DFT results

VMnFeSn (F-43m); r²SCAN (remark: doubtful: a missing or small moment may come from starting with too little spin, or none); atomic volume: 13.0 Å³/atom
monoclinic KHClI (Pm), at 2 GPa; r2SCAN+SOC; atomic volume: 27.5 Å³/atom
monoclinic SiSSe (C2/m), at 1 GPa; rVV10; atomic volume: 24.9 Å³/atom
Ta2CrRh9 (P-3m1); r²SCAN; atomic volume: 14.2 Å³/atom
orthorhombic MgYAl4 intermetallic (Immm); GGA-PBEsol; atomic volume: 19.5 Å³/atom
orthorhombic vanadium germanide (V5Ge) (Cmmm), at 5 GPa; LDA; atomic volume: 12.4 Å³/atom
tetragonal zirconium nickel copper silicide (ZrNiCuSi2) (I-4m2); BLYP; atomic volume: 14.8 Å³/atom
triclinic gold gallium telluride (AuGaTe2) (P1); vdW-DF-cx; atomic volume: 27.0 Å³/atom